Simulation summary

Crystal & Space group & Theory & Result \\
\hline
Au$_{2}$CaSr & Amm2, No. 38 & DFT (r2SCAN) & nearest neighbours (Au–Au) 2.92 Å; nearest neighbours (Sr–Au) 3.16 Å; nearest neighbours (Ca–Au) 3.18 Å \\
Co$_{3}$Fe$_{4}$ & C2/m, No. 12 & DFT (r2SCAN) & nearest neighbours (Fe–Co) 2.44 Å \\